* HfMoSn2S8 (C2/m): PET-OMAD-S (machine-learned potential) incompressibility 33 GPa